When a V_Ga⁰ center in rhombohedral Sc4AuZnGa2 in R-3m (32-atom cell) is calculated with DFT-r2SCAN, the density of states within about 0.4 eV of the Fermi energy is 0.685 states/eV per atom.